Simulation summary

In2BiTe in Cmcm, (001) slab, film thickness 12.3 Å by HSE06 -> conduction band minimum below the vacuum level 3.98 eV
MgCd3S2Se2 in R3m, (11-20) surface, 10.5 Å film by AM05 -> conduction band minimum below the vacuum level 3.85 eV
In4AlP4Sb in Cm, (11-20) slab, film thickness 4.2 Å by HSE06 -> conduction band minimum below the vacuum level 3.43 eV
K2HgTe2 in C2/m, (010) slab, film thickness 7.0 Å by PBEsol -> conduction band minimum below the vacuum level 3.01 eV
CdZnS2 in Pmn21, (110) surface, 3.4 Å film by rev-vdW-DF2 -> conduction band minimum below the vacuum level 3.63 eV
Sb4S3Se3 in Pmc21, nanosheet, 1L by rev-vdW-DF2 (remark: doubtful) -> conduction band minimum below the vacuum level 4.67 eV
Bi2Sb2S3Te3 in P2/m, nanosheet, 1L by rVV10 -> conduction band minimum below the vacuum level 5.12 eV
AgCuAl2Se4 in I-42m, (100) surface, 8.4 Å film by MS0 -> conduction band minimum below the vacuum level 4.69 eV
LaCN2F in Cmcm, (100) slab, film thickness 3.8 Å by r2SCAN+SOC -> conduction band minimum below the vacuum level 2.74 eV
Sn5S2Se8 in C2/m, nanosheet, 1L by rev-vdW-DF2 -> conduction band minimum below the vacuum level 5.47 eV
titanium(II) chloride in R3m, nanosheet, 1L by LDA -> conduction band minimum below the vacuum level 3.55 eV
Yb2Si2O7, (110) film, about 11 Å thick by PBEsol (remark: 4f levels left out) -> conduction band minimum below the vacuum level 2.58 eV
CdHg2Se3 in Cc, (010) slab, film thickness 13.0 Å by r2SCAN -> conduction band minimum below the vacuum level 4.84 eV
NaLuO2 in R-3m, (11-20) slab, film thickness 9.9 Å by r2SCAN+D3(BJ) -> conduction band minimum below the vacuum level 1.50 eV
MgBe2P2 in P-3m1, (11-20) surface, 7.3 Å film by PBEsol -> conduction band minimum below the vacuum level 3.72 eV
lithium hexafluoroplatinate(IV) in P42/mnm, (100) slab, film thickness 9.3 Å by PBEsol -> conduction band minimum below the vacuum level 7.89 eV
InS in R-3m, sheet, 3 layers by OFR2 -> conduction band minimum below the vacuum level 4.60 eV
CsLiPbSe2 in C2/m, (100) slab, film thickness 7.6 Å by LDA -> conduction band minimum below the vacuum level 2.65 eV
cotunnite plumbous chloride, (100) slab, film thickness 7.7 Å by r2SCAN -> conduction band minimum below the vacuum level 2.84 eV
LiCaCoH6 in F-43m, (110) slab, film thickness 4.7 Å by HSEsol -> conduction band minimum below the vacuum level 1.79 eV
SnSi3C2Ge2 in P3m1, (11-20) slab, film thickness 3.6 Å by PBEsol -> conduction band minimum below the vacuum level 4.06 eV
NaGeSb in P63mc, (10-10) surface, 7.0 Å film by HSE06 -> conduction band minimum below the vacuum level 3.23 eV
AgIn2AsSe2 in I-4m2, (100) slab, film thickness 4.3 Å by PBEsol -> conduction band minimum below the vacuum level 4.31 eV
BaO3 in Aea2, (010) slab, film thickness 10.7 Å by r2SCAN+D3(BJ) -> conduction band minimum below the vacuum level 1.61 eV
In2Ga4As3Sb3 in P31m, (10-10) surface, 6.4 Å film by r2SCAN -> conduction band minimum below the vacuum level 4.35 eV
Tl3SeF in P21/m, (010) slab, film thickness 8.5 Å by BEEF-vdW -> conduction band minimum below the vacuum level 2.82 eV
Cr2InCl6 in P-31m, (11-20) slab, film thickness 12.4 Å by HSE06 -> conduction band minimum below the vacuum level 5.42 eV
Ge2STe in Pmc21, sheet, 2 layers by rSCAN (remark: doubtful) -> conduction band minimum below the vacuum level 3.52 eV
CuIrS2 in C2/m, (100) slab, film thickness 17.5 Å by PBEsol -> conduction band minimum below the vacuum level 3.69 eV
In2AlN3 in I-4m2, (100) slab, film thickness 10.1 Å by PBEsol -> conduction band minimum below the vacuum level 4.70 eV
AcGaF6 in R-3m, (11-20) slab, film thickness 7.1 Å by HISS -> conduction band minimum below the vacuum level 2.08 eV
AsSe2 in C2/m, nanosheet, N = 2 layers by vdW-DF2 -> conduction band minimum below the vacuum level 4.52 eV